First-principles data

Formula & Space group & Theory & Shear modulus [GPa] & Elastic modulus (E) [GPa] & Transverse contraction ratio & Density [g cm⁻³] & Hydrostatic bulk modulus [GPa] & Universal anisotropy index (5G_V/G$_{R}$ + K$_{V}$/K$_{R}$ − 6) \\
\hline
SrCr$_{2}$(SeO$_{3}$)$_{4}$ & P2/m & r2SCAN+U & 36.5 & 91.1 & 0.25 & 4.35 & 56.8 & 1.1 \\
BaSr(SeO$_{3}$)$_{2}$ & R$\bar{3}$ & r²SCAN & 19.2 & 51.0 & 0.33 & 4.42 & 43.2 & 1.4 \\
Lu$_{2}$CoGe$_{2}$ & C2/m & r²SCAN & 66.0 & 163 & 0.24 & 10 & 103 & 0.10 \\
K$_{4}$U$_{5}$O$_{15}$(TeO$_{3}$)$_{2}$ & P$\bar{1}$ & r²SCAN & 26.0 & 62.8 & 0.21 & 5.87 & 27.9 & 2.1 \\